DFT results

At the PET-MAD-S 1.6 (machine-learned potential) level, MgK₂H₃F (Immm, no. 71) shows a bulk modulus of 28 GPa.
According to PET-OMat-S (machine-learned potential), Ta5Mo (P-3m1) has a bulk modulus of 194 GPa.
At the PET-OMAD-S (machine-learned potential) level, Al₉Ag₂Cu₄ (C2, no. 5) shows a bulk modulus of 100 GPa.
According to PBEsol, Ni₂LaSbN (Cmcm, no. 63) has a bulk modulus of 133 GPa.
According to r2SCAN, CdNaAs (F4̄3m, no. 216) has a bulk modulus of 45 GPa.
At the HSE06 level, MgAl2Se2Te2 (C2) shows a bulk modulus of 35 GPa.
At the PET-OMat-S (machine-learned potential) level, CrZrHf₂N₄ (Pmmm, no. 47) shows a bulk modulus of 253 GPa.
According to rVV10, IrSnSe4 (C2/m) has a bulk modulus of 46 GPa.